At the PBEsol level, NiCo$_{5}$Fe$_{2}$ [I4/mmm] shows a density of states within about 0.2 eV of the Fermi level of 1.028 states/eV per atom, a spin polarisation near the Fermi level of -55.71 %, a largest spin moment on one atom of 2.538 μB, a magnetocrystalline anisotropy (positive for an easy axis) of -0.008 meV/atom, a magnetocrystalline anisotropy per volume (positive for an easy axis) of -0.123 MJ/m³ and an orbital moment of the most magnetic element of 0.047 μB.
According to r2SCAN, TaSi$_{2}$ [Cmcm] has a density of states within about 0.2 eV of the Fermi level of 0.368 states/eV per atom.
According to PBEsol, Hf4N [Cmce] (at 5 GPa) has a density of states within about 0.2 eV of the Fermi level of 0.619 states/eV per atom.
At the PBEsol level, Ga$_{2}$Al$_{2}$CoFe$_{2}$ [Fmmm] (-1.5% equibiaxial strain in (001)) shows a density of states within about 0.2 eV of the Fermi level of 0.473 states/eV per atom, an energy relative to the unstrained cell of 7.322 meV/atom and a mean in-plane stress, positive in tension of -5.973 GPa.
According to HSE12s, Sr6In2O [Fm-3m] (+1% uniaxial strain along [111], other dimensions held) has a density of states within about 0.2 eV of the Fermi level of 1.048 states/eV per atom, an energy relative to the unstrained cell of 0.604 meV/atom and a uniaxial stress, positive in tension of 0.575 GPa.
At the r2SCAN level, Al$_{2}$Zr$_{2}$Sc$_{4}$SiC [I4/mmm] (uniaxial [100] strain of -3.6%) shows a density of states within about 0.2 eV of the Fermi level of 0.447 states/eV per atom, an energy relative to the unstrained cell of 11.13 meV/atom and a uniaxial stress, positive in tension of -4.754 GPa.
According to r2SCAN, Co$_{5}$Pd$_{4}$ [I4/mmm] (ferromagnetic configuration) has a density of states within about 0.2 eV of the Fermi level of 0.793 states/eV per atom, a spin polarisation near the Fermi level of -66.39 % and a largest spin moment on one atom of 2.091 μB.
According to r2SCAN, Pt$_{5}$Sc [P6/mmm] has a density of states within about 0.2 eV of the Fermi level of 0.732 states/eV per atom.